According to optB88-vdW//rev-vdW-DF2, the reaction Co(CO)3(NO)* → Co(CO)3* + NO* on Co/Si-terminated CoSi(100) precovered with 3.4 CO per nm² (cell cross-section 1.17 nm^2) (remark: the same calculation in rev-vdW-DF2 missed its lab check on clean surfaces' barriers; the barrier may be too high, as the path starts above the reactants' lowest state) has a saddle-point energy with respect to the gaseous reactant of -1.54 eV.

At the r²SCAN ΔSCF on r²SCAN+rVV10 geometries level, a C atom (bonded to 3 H and C; one of 2 alike) of intact adsorbed HNEt2 on bare (0001)-oriented ruthenium surface (coverage 0.99 × 10¹⁴ cm⁻²) (remark: not checked against measurements) shows a core-level C 1s binding-energy shift (relative to C bonded to 3 H and C in gaseous HNEt2, after adding the adsorbate-free surface's work function) of -0.78 eV, an initial-state part of the C 1s shift (relative to C bonded to 3 H and C in gaseous HNEt2, after adding the adsorbate-free surface's work function) of 1.66 eV and a final-state (screening) part of the C 1s shift (relative to C bonded to 3 H and C in gaseous HNEt2, after adding the adsorbate-free surface's work function) of -2.44 eV.

According to r²SCAN on HSE06 geometries, Ge on Al's site next to Zr on Al's site in α-Al2O3 [R-3c] (charge +1, spin 1/2, about C3 symmetry, nucleus: O with 2 Al at 1.82 to 1.83 Å and 1 Zr at 2.08 Å, 2.34 Å from the atom with the most spin, mean of 3 alike) (remark: this charge is never the stable one; in a test radical the isotropic part was over 25% off the all-electron value) has an isotropic hyperfine parameter a for ¹⁷O of -77.9 MHz and an anisotropic ¹⁷O hyperfine coupling constant b (A∥ = a + 2b) of -19.9 MHz.

According to PBEsol on HSE06 geometries, the Cd_Ga-V_P complex in zinc blende gallium monophosphide [F-43m, cubic] (charge +1, spin 1/2, about Cs symmetry, nucleus: P with 4 Ga at 2.36 Å, 5.79 Å from the atom with the most spin, mean of 2 alike) (remark: this charge is never the stable one) has a site spin magnetisation (Voronoi-cell integration) of 0.005 electrons.

According to r²SCAN, Ti GB diffusion in bcc Mo (along the Σ3(112)[1-10] STGB) (remark: this method missed its lab check) has a migration energy of the Ti–vacancy pair on Mo sites along [1-10] of 1.43 eV and a migration energy of the Ti–vacancy pair on Mo sites along [11-1] of 1.30 eV.

At the r²SCAN with a full core hole level, an O atom (neighbours Ga at 1.85 Å (which has 4 O), Ga at 1.88 Å (5 O), In at 2.21 Å (5 O); 3.9 Å from the defect) at an O vacancy (charge +2; the missing O was bonded to 2 In and 1 Ga; nearest metals In at 2.1 Å, In at 2.7 Å, Ga at 3.0 Å, Ga at 3.0 Å and Ga at 3.2 Å) in amorphous In-Ga oxide (In:Ga = 1:1) (1 eV broadening, energy scale calibrated to ZnO's measured peak) (remark: such values missed their lab check; a learned potential made the glass; includes a lasting rearrangement of the glass) shows an E_onset (O K-edge, σ = 0.25 Mb) of 532.27 eV, a normalized first moment of the O K-edge XAS spectrum over 528–548 eV of 538.74 eV, a X-ray absorption peak energy Ep (O K edge, 1st of 2 peaks) of 534.7 eV and a hν at the 2nd of 2 O K-edge absorption maxima of 538.3 eV.

According to r²SCAN, Ag3Sn [Pmmn, orthorhombic] (D0a, b < c < a, uniaxial tension along [100], other stresses relaxed) has a strain energy at 10% tensile strain of 22.1 meV per atom and a strain energy at 12.5% tensile strain of 28.4 meV per atom.

At the r²SCAN on r²SCAN+rVV10 geometries level, the reaction As-As + HCl → As-Cl + H-As of one molecule with one As-As bond in As2Se3 glass (reacting bond 2.55 Å long, chosen for a low transition-state energy, attacked atom As bonded to 2 Se and 1 As, leaving atom As bonded to 1 Se and 2 As, angles 85° and 101° to the bond) (remark: barely checked against measurements; a learned potential made the glass; probably about 0.2 eV too low, to judge by coupled cluster on molecules; the highest of 2 saddles; a higher saddle may lie on the way) shows a transition-state energy relative to the gas-phase molecule and pristine glass of 0.83 eV and an activation energy relative to the molecule's lowest-energy state next to the bond of 1.00 eV.

According to r²SCAN, an O atom (bonded to 2 In and 1 Ga at 1.82 to 2.14 Å) in amorphous indium gallium zinc oxide with an atomic ratio of In:Ga:Zn = 3:2:1 (no defects, quench #4) (remark: such values missed their lab check; a learned potential made the glass) has a ¹⁷O quadrupole coupling C_Q (eQV_zz/h) of 5.32 MHz and an EFG tensor asymmetry of 0.53.

At the r²SCAN+rVV10 level, a top Hf atom (originally bonded to 6 F) carrying 1 acac (the surface has 1 F fewer) on amorphous HfOF2 (1.39 nm² cell) (remark: one site of one small amorphous model) shows a Bader charge of the Hf atom of 2.88 e, a total Bader charge of the ligands of -0.55 e, an outward relaxation of the Hf atom of 0.12 Å, a d_min(Hf–surface) of 2.08 Å and a number of bonds anchoring the hafnium atom to the surface that remain of 5.

At the optB88-vdW//rev-vdW-DF2 level, Co(acac)3 adsorbed on Co/Si-terminated CoSi2(110) (acac: acetylacetonate) (remark: the same calculation in rev-vdW-DF2 missed its lab check) shows an adsorption energy E_ads (negative = bound) of -2.01 eV and a ΔEf [Co(s), CH4(g), H2O(g), H2(g) reference] of 13.31 eV.

According to rev-vdW-DF2, CF2CCHC(CF2)OH adsorbed on Al/Cu-terminated θ-CuAl2(101) (remark: this method missed its lab check on binding energies) has a harmonic free energy of adsorption at 10 Pa and 200 °C of -0.79 eV, a harmonic free energy of adsorption at 10 Pa and 300 °C of -0.48 eV and a harmonic free energy of adsorption at 10 Pa and 400 °C of -0.17 eV.

According to DD-r²SCAN, the V_In-H_i complex in indium gallium zinc oxide (InGaZnO4) [P2/m, monoclinic] (with an ordered cation distribution, In sublattice site surrounded by 6 O at 2.19 Å on average, net spin moment 2 μB when the charge is +2 and 1 μB when it is +1) (remark: the same atoms are lower as another defect; one vibration describes it poorly; such values missed their lab check) has a 1D effective phonon energy ħΩ, charge +2, +2/+1 CCD of 15 meV, a S (q = +1, from the q = +2 geometry) of 76, a 1D effective phonon energy ħΩ, charge +1, +2/+1 CCD of 26 meV and a spectral width of the emission at T = 0 K (e⁻ capture, initial q = +2) of 0.35 eV.

At the r²SCAN ΔSCF level, a Ti atom (bonded to 1 C at 2.08 Å, 4 Al at 2.77 to 2.92 Å and 4 Ti at 2.88 to 2.98 Å; 3.3 Å from the defect's centre; 4.1 Å into the electrode from the electrode's outer plane) at Cl on C's site (0.8 Å into the electrode from the electrode's outer plane) in a stack of Ti3AlC(001)/m-HfO2(001)/Ti3AlC(001) MIM structure (remark: atoms' shifts narrowly missed their lab check; one small model of the interface; includes a wider rearrangement of the stack; the stack's own moments are left out) shows a Ti 2p core-level shift (CLS) referenced to the same atom in the defect-free cell of -0.16 eV.

At the optB88-vdW//rev-vdW-DF2 level, CH3O adsorbed on Al-terminated Al3Ta(110) precovered with 10.8 O per nm² (cell cross-section 1.4 nm^2) (remark: the same calculation in rev-vdW-DF2 missed its lab check on clean surfaces; the surface itself rearranges; the layer rearranges into a lower form than its reference; the layer has a lower arrangement that the search missed) shows a ΔE_form with CH4, H2O and H2 gases as the energy reference of -1.71 eV and a coverage-induced change in adsorption energy from the clean surface (positive if weaker) of -1.14 eV.

According to CCSD(T)//ωB97X-D3(BJ), the gas-phase dissociative electron attachment e⁻ + LaCl3(OMe2) → LaCl3⁻ + Me2O (remark: not checked against measurements) has a thermodynamic energy threshold E_thr at 0 K of -0.25 eV.

At the DD-PBE0 on HSE06 geometries level, Cr_Sn in cassiterite (tin(IV) oxide) (charge 0, spin 1, about D2h symmetry, nucleus: Sn with 6 O at 2.05 to 2.11 Å, 3.68 Å from the atom with the most spin, mean of 4 alike) (remark: the isotropic part lacks core polarization) shows an isotropic ¹¹⁹Sn hyperfine coupling constant A_iso of -29.3 MHz and a ¹¹⁹Sn dipolar hyperfine coupling T (A∥ = a_iso + 2T) of -1.94 MHz.

According to RPBE on r²SCAN geometries, vacancy-mediated zirconium diffusion in rhodium monosilicide (RhSi) [Pnma, orthorhombic] (Rh sublattice, paired with V_Rh, lattice parameters b < a < c) (remark: not checked against measurements; an upper bound; activation energies built on it missed their lab check) has an energy barrier for migration parallel to [010] of 2.45 eV, an upper estimate of the hopping barrier for two-dimensional migration within the (001) plane of 2.64 eV, an Em (3D), upper bound of 3.36 eV and a highest saddle-point energy for solute jumps, relative to the most stable solute–vacancy pair of 1.01 eV.

At the rev-vdW-DF2 level, the band of the rock of NH2 bonded to Si (mixed with the motion of the slab's own bonds; Si-N stretch of NH2 bonded to Si; 4 modes per cell) at the reacting site after the step N-H* + HfCl4 → N-HfCl3* + HCl on (101) facet of SiO2 (α-cristobalite) terminated by NH2 at an areal density of 4.9 nm⁻² (supercell cross-section 1.6 nm²) (remark: not checked against measurements; one of several forms of this termination; the product may have lower forms) shows an infrared band strength per cell for out-of-plane polarisation of 74 km/mol.

At the r²SCAN level, an In atom (bonded to 5 O; 2.51 Å from the defect) at interstitial H (charge +1; as a hydroxyl; nearest metals Zn at 2.4 Å, In at 2.5 Å, Zn at 2.7 Å, In at 2.8 Å and Ga at 2.8 Å) in amorphous indium gallium zinc oxide with an atomic ratio of In:Ga:Zn = 3:1:2 (remark: not checked against measurements; a learned potential made the glass; without the cell's charged background, about 0.2 eV higher per unit of positive charge; with the core hole its sign may differ) shows a ΔEB(In 1s, initial state) with respect to the pristine-film In average of 0.45 eV and a change in the atom's initial-state In 1s binding energy on introducing the defect of 0.46 eV.

At the r²SCAN on r²SCAN+rVV10 geometries level, intact adsorbed SiMe3Cl on HfO2(-111) (monoclinic, hydroxylated, 2.3 terminal OH + 2.3 bridging OH + 2.3 H2O per nm²) (coverage 0.76 × 10¹⁴ cm⁻²) shows a vacuum-level shift upon adsorption (vs. the adsorbate-free surface) of -0.60 eV.

At the r²SCAN level, a Ga atom (bonded to 5 O; 3.72 Å from the defect) at an O vacancy (charge 0; the missing O was bonded to 2 Ga and 2 Zn; nearest metals Zn at 1.5 Å, Ga at 1.5 Å, Zn at 2.3 Å, Ga at 2.3 Å and Ga at 3.5 Å) in amorphous indium gallium zinc oxide with an atomic ratio of In:Ga:Zn = 1:3:2 (remark: not checked against measurements; a learned potential made the glass; with the core hole its sign may differ) shows a ΔEB(Ga 1s, initial state) with respect to the pristine-film Ga average of 0.05 eV and a change in the atom's initial-state Ga 1s binding energy on introducing the defect of 0.04 eV.

According to HSE06 ΔSCF on r²SCAN geometries, a Ga atom (with a share of the trapped electrons; neighbours O at 1.86, 1.87 and 1.92 Å; nearest metal Ga at 2.63 Å; 1.62 Å from the defect) at an O vacancy (charge 0; the missing O was bonded to 2 Ga and 1 Zn; nearest metals Ga at 1.5 Å, Ga at 1.6 Å, Zn at 2.3 Å, Zn at 3.3 Å and Ga at 3.6 Å) in amorphous Ga-Zn-O with Ga:Zn = 1:1 (remark: not checked against measurements; a learned potential made the glass) has a gallium 2p core-level binding energy minus its mean value in the film without defects of -0.36 eV.

According to LAK with a full core hole on r²SCAN geometries, an O atom (neighbours Ga at 1.83 Å (which has 4 O), Zn at 1.98 Å (4 O), In at 2.25 Å (5 O)) in amorphous indium gallium zinc oxide with an atomic ratio of In:Ga:Zn = 2:1:2 (defect-free quenched configuration #7, spectral broadening 1 eV, measured ZnO peak used as the energy calibration standard) (remark: such values missed their lab check; a learned potential made the glass) has an E_onset (O K-edge, σ = 0.25 Mb) of 531.56 eV, a normalized first moment of the O K-edge XAS spectrum over 528–548 eV of 537.98 eV, a X-ray absorption peak energy Ep (O K edge, 1st of 3 peaks) of 533.3 eV, a hν at the 2nd of 3 O K-edge absorption maxima of 535.3 eV and an E_peak (O K-edge absorption, peak 3 of 3) of 541.2 eV.

According to PW6B95-D3(BJ)//ωB97X-D3(BJ), the vapor-phase ligand metathesis of ReF6 with TiCl4 giving ReClF5 and TiCl3F (remark: not checked against measurements; strong spin-orbit coupling is left out) has a ΔH≠ at T = 298 K, doublet spin surface, step 1 of 2, relative to separated reactants of 50.9 kJ mol⁻¹.

At the HSE06 on r²SCAN geometries level, an O atom (bonded to 3 In; 2.97 Å from the defect) at interstitial H (charge -1; as H on metal; nearest metals In at 1.9 Å, In at 1.9 Å, In at 2.4 Å, In at 3.1 Å and In at 3.2 Å) in amorphous In-Ga-O with In:Ga = 3:1 (remark: such values missed their lab check; a learned potential made the glass; usually not the lowest form at this charge) shows a ¹⁷O quadrupole coupling C_Q (eQV_zz/h) of 5.09 MHz.

At the LAK on r²SCAN geometries level, an In atom (bonded to 6 O; 3.68 Å from the defect) at an O vacancy holding one H (charge +1; as H on metal; the missing O was bonded to 3 Ga; nearest metals Ga at 2.0 Å, Ga at 2.1 Å, Ga at 2.2 Å, In at 3.5 Å and In at 3.7 Å) in amorphous In-Ga-O with In:Ga = 1:5 (remark: such values missed their lab check, which had only other elements; a learned potential made the glass) shows a ¹¹⁵In nuclear quadrupole coupling constant (C_Q) of -217 MHz.

According to r²SCAN with a full core hole, an O atom (neighbours Ga at 1.85 Å (which has 4 O), Ga at 1.94 Å (5 O), Ga at 2.05 Å (5 O); 2.5 Å from the defect) at an O vacancy (charge +2; the missing O was bonded to 3 Ga; nearest metals Ga at 2.2 Å, Ga at 2.5 Å, Ga at 2.5 Å, Ga at 3.0 Å and Ga at 3.6 Å) in Ga2O3 in the amorphous phase (remark: such values missed their lab check; a learned potential made the glass) has an O K-edge NEXAFS onset shift referenced to the same atom without the defect of -0.72 eV and a centre-of-gravity shift of the O K-edge absorption spectrum with respect to the same atom in the defect-free cell of -0.40 eV.

According to r²SCAN, vacancy-mediated tungsten diffusion in Mo3Al [Pm-3n, cubic] (on the Mo sublattice, in a pair with one Mo vacancy) (remark: not checked against measurements) has a solute–vacancy binding energy (positive = attractive) of 0.00 eV.

According to rev-vdW-DF2, a HfSSe (Se-Hf-S from the bottom) on SnS2 bilayer as its top layer slides from the AbC AbC into the AbC BcA stacking (site order bottom to top, uppercase = anion, coherently strained layers) (remark: not checked against measurements) has a lattice const. of 3.675 Å, an electrostatic potential step change (top − bottom, in vacuum) of 33.4 mV and a switchable 2D polarization (half the absolute change in out-of-plane dipole moment per unit area) of 0.148 pC/m.

According to PBE0-D3(BJ)/SMD//B3LYP-D4, the Si–Si bond-breaking reaction between OH⁻ and Si(OH)3-Si(SiH3)(GeH3)2, a cluster model for SiGe, in water (associative pathway, 3 additional explicit waters, etchant concentration 1 mol/L) (remark: this method missed its lab check) has a free energy of the pre-reaction complex with respect to the isolated reactants at 25 °C of -22.7 kJ mol⁻¹, a ΔG at 25 °C from the separated reactants to the first transition state (Si–O bond formation with hydrogen transfer) of 39.6 kJ mol⁻¹, a relative free energy ΔG of the adduct IM1 at 25 °C (separated reactants taken as zero) of 13.4 kJ mol⁻¹, a free energy of intermediate 2, with the bond cleaved and a new group on the centre, relative to the isolated reactants at 25 °C of -47.1 kJ mol⁻¹, a relative Gibbs energy of the third transition state (hydrogen transfer, 25 °C, separated reactants = 0) of -26.5 kJ mol⁻¹ and a ΔG of the product complex vs. separated reactants (25 °C) of -86.5 kJ mol⁻¹.

At the r²SCAN level, W_Si at the C-core Lomer edge dislocation in carborundum (SiC) [F-43m, cubic] (Burgers vector 1/2⟨110⟩, line along ⟨110⟩, glide plane (001), core structure: 5/7 ring, one defect per 12.3 Å of line) (remark: this method missed its lab check in Si; may be much too strong, as the cell's other dislocations add to the shear; the crystal between the cell's cores is strongly sheared) shows a defect–dislocation interaction energy, attraction counted as positive, Fermi energy 0.34 eV above the valence band edge of 0.81 eV and a defect–dislocation interaction energy, attraction counted as positive, Fermi energy 1.66 eV above the valence band edge of 1.69 eV.